{"compound": "Ti2W10Re3Mn", "space_group": "R-3m", "system": "(10-14) surface", "method": "r²SCAN", "surface energy [J/m2]": 3.49}
{"compound": "Ni9CuO10 (10-3)", "space_group": "#2", "method": "r2SCAN+U", "surface energy [J/m2]": 1.06}